Computed values

With the study of adsorption in HSE06 (starting from r2SCAN's structures), we obtain for a (10-1)-oriented surface of brannerite cadmium metavanadate a ΔE_ads(H2O) at the HSE06 level of -0.51 eV, a ΔE_ads(NH3) at the HSE06 level of -0.74 eV and an E_ads(H2O) − E_ads(NH3) (HSE06) of 0.23 eV.

Calculations on a (010)-oriented surface of CeHfO4 in C2/c, #15 with the study of adsorption in HSE06 (starting from r2SCAN's structures) yield a ΔE_ads(H2O) at the HSE06 level of -0.83 eV, a ΔE_ads(NH3) at the HSE06 level of -0.76 eV and an E_ads(H2O) − E_ads(NH3) (HSE06) of -0.07 eV.

Calculations on a (110)-oriented surface of AgBHg2Se4 in I-4, #82 (slab: large) with the study of adsorption in HSE06 (starting from r2SCAN+rVV10's structures) yield a ΔE_ads(H2O) at the HSE06 level of -0.40 eV.

With the study of adsorption in HSE06 (starting from r2SCAN's structures), we obtain for a (0001)-oriented surface of LiO2Ta in P6_3/mmc, #194 (slab: large) a ΔE_ads(H2O) at the HSE06 level of -0.80 eV, a ΔE_ads(NH3) at the HSE06 level of -0.62 eV and an E_ads(H2O) − E_ads(NH3) (HSE06) of -0.17 eV.

With the study of adsorption in HSE06 (starting from r2SCAN's structures), we obtain for the (100) surface of Ca2Sn3O8 in C2/m a ΔE_ads(H2O) at the HSE06 level of -0.90 eV.